Compound; Symmetry; Case; Theory; Remark; Result
ZrSe2; R-3m; electrons; HSE06 + SOC; -; "Seebeck coefficient at 600 K (doping 1e+18 per cm³) -609 μV/K; Seebeck coefficient at 600 K (doping 1e+19 per cm³) -418 μV/K; Seebeck coefficient at 600 K (doping 1e+20 per cm³) -227 μV/K; Seebeck coefficient at 600 K (doping 1e+21 per cm³) -81 μV/K"
Bi2CaO6; P4_2/mnm, No. 136; mobile electrons; r2SCAN + SOC; The undoped crystal's own electrons and holes change the coefficient by 10 μV/K or more up to 10¹⁸ per cm³ at 300 K, up to 10¹⁹ at 600 K and up to 10¹⁹ at 900 K, and the second set's often at heavier doping and lower temperature too. Those values hang on the gap, and on giving electrons and holes the same relaxation time. r2SCAN usually makes a gap too narrow. HSE06 gives these bands a gap of 0.99 eV; "Seebeck coefficient at 600 K (doping 1e+18 per cm³) -137 μV/K; Seebeck coefficient at 600 K (doping 1e+19 per cm³) -146 μV/K; Seebeck coefficient at 600 K (doping 1e+20 per cm³) -81 μV/K"
ferroelectric caesium dihydrogen phosphate; -; p-type conduction; HSE06 + SOC; The holes are so heavy that they may hop rather than move in bands, which the calculation assumes; "Seebeck coefficient at 600 K (doping 1e+18 per cm³) 800 μV/K; Seebeck coefficient at 600 K (doping 1e+19 per cm³) 601 μV/K; Seebeck coefficient at 600 K (doping 1e+20 per cm³) 402 μV/K; Seebeck coefficient at 600 K (doping 1e+21 per cm³) 202 μV/K"
SnTi2CaO6; Amm2, No. 38; p-type conduction; r2SCAN + SOC; -; "Seebeck coefficient at 600 K (doping 1e+18 per cm³) 653 μV/K; Seebeck coefficient at 600 K (doping 1e+19 per cm³) 455 μV/K; Seebeck coefficient at 600 K (doping 1e+20 per cm³) 259 μV/K; Seebeck coefficient at 600 K (doping 1e+21 per cm³) 92 μV/K"